{"compound": "orthorhombic CsYZnTe2Se", "space_group": "Cmcm, orthorhombic", "method": "r2SCAN+rVV10 shifted to the HSE06 gap", "index of refraction for a-polarized light (589 nm)": 2.90, "real part of the refractive index for E ∥ b at 589 nm": 2.61, "index of refraction for c-polarized light (589 nm)": 2.73}
{"compound": "C24H32Cl4N8O2Pt", "space_group": "P-1", "method": "r2SCAN+rVV10 shifted to the HSE06 gap", "RI at 589 nm (vibration direction 25° from a)": 1.77, "RI at 589 nm (vibration direction 32° from b)": 1.82, "refractive index at 589 nm nearly normal to the ab plane": 1.98}
{"compound": "orthorhombic Mg6Sn2Ge", "space_group": "Immm, orthorhombic", "method": "r2SCAN shifted to the HSE06 gap", "index of refraction for a-polarized light (589 nm)": 5.49, "real part of the refractive index for E ∥ b at 589 nm": 5.56, "index of refraction for c-polarized light (589 nm)": 5.68}
{"compound": "rhombohedral BiGaTe2", "space_group": "R-3m, rhombohedral", "method": "r2SCAN+rVV10 shifted to the HSE06 gap", "RI at 589 nm (polarization ⊥ c)": 2.95, "index of refraction for c-polarized light (589 nm)": 2.35}
{"compound": "orthorhombic AgIn2SbTe2", "space_group": "Cmc2_1, orthorhombic", "method": "r2SCAN+rVV10 shifted to the HSE06 gap", "index of refraction for a-polarized light (589 nm)": 3.90, "real part of the refractive index for E ∥ b at 589 nm": 3.19, "index of refraction for c-polarized light (589 nm)": 3.43}
{"compound": "orthorhombic Cs4AuCl3", "space_group": "Cmmm, orthorhombic", "method": "r2SCAN+rVV10 shifted to the HSE06 gap", "index of refraction for a-polarized light (589 nm)": 1.78, "real part of the refractive index for E ∥ b at 589 nm": 1.78, "index of refraction for c-polarized light (589 nm)": 1.79}
{"compound": "monoclinic Ca5GaCl5", "space_group": "C2/m, monoclinic", "method": "r2SCAN+rVV10 shifted to the HSE06 gap", "refractive index at 589 nm nearly normal to the bc plane": 2.41, "real part of the refractive index for E ∥ b at 589 nm": 2.60, "refractive index at 589 nm at 8° to the c axis": 2.71}
{"compound": "YVF5", "space_group": "C2/c", "method": "r2SCAN+U shifted to the HSE06 gap", "real part of the refractive index for E ∥ b at 589 nm": 1.48, "index of refraction for c-polarized light (589 nm)": 1.49, "refractive index at 589 nm normal to the bc plane": 1.53}